crystal & case & functional & remark & result \\
\hline
Si(100)-(2×1), with one H on each dimer atom & etch step (*Si)2(*SiH)Si(NH2) + HF(g) → (*Si)2SiF(NH2) + *SiH2 (HF breaking the Si-Si dimer bond), 1.18 nm² cell & transition-state theory on rev-vdW-DF2//r2SCAN+rVV10 & r2SCAN+rVV10 missed its lab check on barriers & log10 of the reaction rate per free site in s⁻¹ from the gas phase at 1 Torr and 25 °C -12.2; log10 of the reaction rate per free site in s⁻¹ from the gas phase at 1 Torr and 250 °C -5.7; log10 of the reaction rate per free site in s⁻¹ from the gas phase at 1 Torr and 600 °C -2.1; common logarithm of the rate coefficient in s⁻¹ for crossing the barrier from the adsorbed state at 25 °C -10.2; common logarithm of the rate coefficient in s⁻¹ for crossing the barrier from the adsorbed state at 250 °C -0.1; common logarithm of the rate coefficient in s⁻¹ for crossing the barrier from the adsorbed state at 600 °C 5.4 \\
F/Si$_{0.5}$Ge$_{0.5}$(100)-(2×1) at a coverage of one F on each dimer atom & etch step (*Ge)(*Si)SiF2 + HF(g) → (*Ge)SiF3 + *SiH (HF breaking the Si-Si back bond; once the site has reacted with 1 F2), at the Si that starts bonded to F at 1.59, F at 1.59, Si at 2.34 and Ge at 2.38 Å, whose 2.34 Å bond breaks, 1.22 nm² cell & transition-state theory on RPBE//r2SCAN+rVV10 & r2SCAN+rVV10 missed its lab check on barriers; one random arrangement of the alloy & log10 of the reaction rate per free site in s⁻¹ from the gas phase at 1 Torr and 25 °C -20.3; log10 of the reaction rate per free site in s⁻¹ from the gas phase at 1 Torr and 250 °C -10.6; log10 of the reaction rate per free site in s⁻¹ from the gas phase at 1 Torr and 600 °C -5.4 \\
Cl-terminated Ge(001)-(2×1) except at the reaction site & reaction Si3H8(g) → Si2H5* + SiH3* (dissociative adsorption) at the two atoms of one dimer (bare Ge and bare Ge), 2.56 nm² slab cell & transition-state theory on rev-vdW-DF2//r2SCAN+rVV10 & r2SCAN+rVV10 missed its lab check on barriers; one fragment hasn't reached its own site & log10 of the reaction rate per free site in s⁻¹ from the gas at 1 Torr and 300 °C 2.6; log10 of the reaction rate per free site in s⁻¹ from the gas at 1 Torr and 400 °C 2.2; log10 of the reaction rate per free site in s⁻¹ from the gas at 1 Torr and 500 °C 1.8; log10 of the rate coefficient in s⁻¹ for crossing the barrier out of the adsorbed state at 300 °C 8.4; log10 of the rate coefficient in s⁻¹ for crossing the barrier out of the adsorbed state at 400 °C 8.9; log10 of the rate coefficient in s⁻¹ for crossing the barrier out of the adsorbed state at 500 °C 9.2 \\
hydroxylated α-cristobalite SiO$_{2}$(101) with 4.9 single silanols per nm² & etch step (*O)3Si(OH) + HF(g) → (*O)2SiF(OH) + *OH (HF breaking the Si-O back bond, with a neighbouring group of the surface as the proton's relay), lateral cell area of 1.63 nm² & transition-state theory on HSE06-D3(BJ)//r2SCAN+rVV10 & r2SCAN+rVV10 missed its lab check on barriers; a lower path may exist & log10 of the reaction rate per free site (s⁻¹) from the gas at 1 Torr and 250 °C -12.9; log10 of the reaction rate per free site (s⁻¹) from the gas at 1 Torr and 600 °C -7.1; log10 of the unimolecular rate constant in s⁻¹ at 25 °C, adsorbed state to transition state -24.3; log10 of the unimolecular rate constant in s⁻¹ at 250 °C, adsorbed state to transition state -8.7; log10 of the unimolecular rate constant in s⁻¹ at 600 °C, adsorbed state to transition state -0.5 \\
β-Si3N4(0001) with 6.0 NH2 and 6.0 NH per nm² & etch step (*N)2(*NH)SnF + HF(g) → (*N)2SnF2···*NH2 (HF adding across the Sn-N back bond (to *NH); Sn in place of the reacting Si atom), 1.50 nm² cell & transition-state theory on rev-vdW-DF2//r2SCAN+rVV10 & r2SCAN+rVV10 missed its lab check on barriers; the saddle may be that of another motion & log10 of the reaction rate per free site in s⁻¹ from the gas phase at 1 Torr and 250 °C 2.1; log10 of the reaction rate per free site in s⁻¹ from the gas phase at 1 Torr and 600 °C 2.1; common logarithm of the rate coefficient in s⁻¹ for crossing the barrier from the adsorbed state at 25 °C -0.2; common logarithm of the rate coefficient in s⁻¹ for crossing the barrier from the adsorbed state at 250 °C 5.1; common logarithm of the rate coefficient in s⁻¹ for crossing the barrier from the adsorbed state at 600 °C 7.9 \\
amorphous HfF$_{4}$ & ligand transfer F* + BCl3 → Cl* + BFCl2, which hands Cl to a top Hf atom (originally bonded to 6 F), lateral cell area of 1.39 nm² & transition-state theory on r2SCAN+rVV10 & this method missed its lab check on barriers; a lower path may exist; much of the barrier may be the way back from a partly reacted state; one site of one small amorphous model & log10 of the reaction rate per free site (s⁻¹) from the gas at 1 Torr and 250 °C 4.2; log10 of the reaction rate per free site (s⁻¹) from the gas at 1 Torr and 350 °C 3.7 \\